DFT results

* RuS2 (P63/mmc, No. 194): DFT (LDA) (remark: doubtful: it includes the strain energy of another functional's geometry) E_form -0.3 eV per atom [measured: RuS2 (Pa-3): formation enthalpy -48.1 kcal/mol, or -0.695 eV/atom (298 K)]
* Ni5PSn (P4/mmm, No. 123): r2SCAN+rVV10 E_form -0.4 eV per atom